Calculated properties

Cs4KSnWO3F9 (Pm), (011) surface / r2SCAN / surface energy 0.2 J/m²
cubic lutetium disilicate (Lu2Si2O7) (#227), (110) surface / r2SCAN (remark: may be polar) / surface energy 1.7 J/m²
monoclinic Zr4BeSr23O32(001) slab (#8) / r2SCAN / surface energy 0.7 J/m²
AlF4 (I41/amd), (110) surface / r2SCAN (remark: may be polar) / surface energy 1.0 J/m²
orthorhombic WNb3Ta4Si16(011) slab (#16) / r2SCAN / surface energy 2.1 J/m²
tetragonal PbPd4(121) slab (#87) / r2SCAN / surface energy 1.1 J/m²
cubic Cu3Mn(111) slab (#221) / r2SCAN / surface energy 1.4 J/m²
tetragonal NbCsTeO6(103) slab (#91) / r2SCAN (remark: may be polar) / surface energy 1.2 J/m²